DFT results

Compound; Space group; System; Theory; Remark; Vacuum work function [eV]
YScCu; P4/nmm; (100) surface, 11.1 Å film; HSE06; -; 2.70
HfAuIn; Cmcm, orthorhombic; (001) facet, 8.4 Å film; r²SCAN+SOC; -; 3.93
Ru₂Si; C2/m, monoclinic; (100) facet, 19.4 Å film; r2SCAN; -; 4.08
Ag₂SnSe₃; Fdd2, orthorhombic; (010) facet, 6.4 Å film; LDA; doubtful; 5.26
Cu₅Al; -; (101̄0)-oriented slab, about 8 Å thick ({11-20} on the underlying hexagonal axes), with Co for the outermost Cu; r2SCAN; -; 4.41
TaW2Mo; Immm; (010) surface, 4.5 Å film; HSE06; -; 4.61
HfCoSi₃; Cmmm, orthorhombic; (100) facet, 7.6 Å film; r²SCAN+rVV10; -; 4.69
Ru2AuAl3; -; (110) film, about 11 Å thick (on the ordered crystal's own axes), with Mg for the outermost Al; r2SCAN; -; 4.21
ScAu₈Ga₂; P1̄, triclinic; (100) facet, 9.9 Å film; HSE06; -; 4.72
Ni₂AuIn₂; P4/mbm, tetragonal; (100) facet, 6.9 Å film; r2SCAN; doubtful: the k-mesh, or the interpolation on it, may be too coarse; 4.22
Ag₃Sn; I4/mmm, tetragonal; (100) facet, 8.4 Å film; PBEsol; -; 4.43
Ta₄NbC₄; I4/m, tetragonal; (001) facet, 8.9 Å film; PBEsol; -; 3.82
Y₂Co₂Zn; Immm, orthorhombic; (100) facet, 6.1 Å film; r2SCAN; -; 3.52
YbPdZn; Pnma, orthorhombic; (001) facet, 15.6 Å film; N12; -; 2.55
Mn₃Co₂; -; (001)-oriented slab, about 9 Å thick ({11-21} on the underlying hexagonal axes), with Fe for the outermost Co; PBEsol; doubtful; 4.34
VRu; -; (110)-oriented slab, about 13 Å thick, with Pt for the outermost Ru; PBEsol; -; 5.08
IrPdCuGa; F4̄3m, cubic; (110) facet, 8.4 Å film; BEEF-vdW; -; 5.13
PtNi6; R-3m; (11-20) surface, 3.8 Å film; PBEsol; -; 4.79
Pd₇InSb₂As₂; C2/m, monoclinic; (001) facet, 15.1 Å film; SCAN+rVV10; -; 4.82
CoPd₅; Cmmm, orthorhombic; (100) facet, 7.6 Å film; PBEsol; -; 5.11
Y₃RhNi; P2₁/m, monoclinic; (010) facet, 5.9 Å film; r2SCAN; -; 2.68
Nb₃Au; P4/mmm, tetragonal; (110) facet, 11.9 Å film; PBEsol; -; 4.53
RuRh₂Ga₃; P4/mmm, tetragonal; (110) facet, 8.5 Å film; r2SCAN; -; 4.78
La₅Ga₄Al; P4/mmm, tetragonal; (101) facet, 10.9 Å film; r²SCAN+SOC; -; 3.17
WReSe₄; Pmmn, orthorhombic; two-dimensional crystal, 2 layers; mTASK; -; 3.82
Pd2SnP; Pnma; (100) surface, 13.8 Å film; MS-B86bl; -; 4.26
Ba₃Ca; P4/mmm, tetragonal; (110) facet, 13.5 Å film; r2SCAN; -; 2.43
Ir₄Co; -; (0001)-oriented slab, about 11 Å thick ({111} on the underlying cubic axes), with Ru for the outermost Ir; MS1; -; 5.13
Rh₈Co; I4/mmm, tetragonal; (100) facet, 8.0 Å film; r2SCAN; not the ground state; 4.33
TiNb2Ga2; P4/mbm; (101) surface, 12.4 Å film; r2SCAN; -; 3.94
TiNb₂Ru₃; P4/mmm, tetragonal; (110) facet, 4.3 Å film; r²SCAN+SOC; -; 4.39
ScAlGe; I4/mmm, tetragonal; (001) facet, 13.7 Å film; r²SCAN+rVV10; -; 3.49